DFT results

Crystal & Space group & Case & Method & Remark & Result \\
\hline
InAl$_3$P$_3$As & Pmm2, No. 25 & Ge$_\text{P}$ (site 3 of 3), substitution level 1/12 & HSE06 & doubtful: it includes the strain energy of another functional's geometry & substitutional energy 2.7 eV \\
Sc$_2$AsS & R-3m, No. 166 & La$_\text{Sc}$, substitution level 1/14 & HSE06 & - & substitutional energy 0.1 eV \\
Sr$_6$IrRh & Amm2, No. 38 & neutral Va$_\text{Sr}$ (site 4 of 4), cell size N$_{atoms}$ = 24 & HSE06 & - & electronic DOS in a window of about ±0.4 eV centered on the Fermi energy 0.487 states/eV per atom \\
Rh3S8 & R-3 & neutral S interstitial, 33-atom cell & PBEsol & - & electronic DOS in a window of about ±0.4 eV centered on the Fermi energy 0.378 states/eV per atom \\
V$_2$WTa$_2$C$_5$ & R3m, No. 160 & neutral Va$_\text{V}$ (site 2 of 2), 40 atoms per supercell, pure elements as reference & r2SCAN & doubtful: the cells may differ in a second way, such as a distortion that only some of them made, so their differences needn't come from the stated change & defect formation energy 4.3 eV \\
Hf$_2$TiInN & P4/mmm, No. 123 & neutral Ti$_\text{In}$, 30 atoms per supercell, pure elements as reference & PBEsol & - & defect formation energy 0.0 eV \\
MoAl$_5$ & C2/c, No. 15 & Sr$_\text{Mo}$, substitution level 1/6 & HSE06 & - & substitutional energy 4.5 eV \\
Mg$_2$Pt$_5$Sb & Pbam, No. 55 & neutral Va$_\text{Sb}$, cell size N$_{atoms}$ = 32 & HSE06 & - & electronic DOS in a window of about ±0.4 eV centered on the Fermi energy 0.217 states/eV per atom \\
GaAl2P3 & Cc & - & r2SCAN & doubtful & electron band mass 0.33 mₑ \\
Hf2ZrTiN4 & R-3m & W substituting for Hf, 1 in 8 & r2SCAN & doubtful & substitutional energy 3.8 eV \\
B1 HfN & - & Ni$_\text{Hf}$, substitution level 1/16 & r2SCAN-L & doubtful: it includes the strain energy of another functional's geometry & substitutional energy 2.8 eV \\
TlPO3 & P21/c & neutral O vacancy (site 3 of 3), 40-atom cell, from the pure elements & r2SCAN & - & defect formation energy 3.8 eV \\